formula, space group, theory, remark, excess enthalpy over a mechanical mixture of I4/mmm NbPd2 and I4/mmm TiPd2 [meV/atom]
TiNbPd4, Cmmm, r²SCAN+SOC, doubtful: it includes the strain energy of another functional's geometry, -15.38